Fr₂SnI₄ (I4/mmm, tetragonal), (100) face, t_film = 12.3 Å by DFT-r2SCAN → E_vac − E_CBM 3.25 eV